Computed values

Task: estimate the DFT (LDA) result for NbNi in P4/mmm.
Answer: K0 225 GPa

Q: What does DFT (r2SCAN) give for CuAu2In in P4/mmm (on the lattice of PdAu2In)?
A: The mean NN distance is 2.908 Å and the mean distance d_avg of the 12 nearest atoms from the Cu site is 2.914 Å.

Task: estimate the DFT (PBEsol) result for LaBa3O4 in C2/m.
Answer: volume 19 A^3/atom

Task: estimate the hybrid DFT (HSE06) result for RhPtScMg in F-43m.
Answer: K0 143 GPa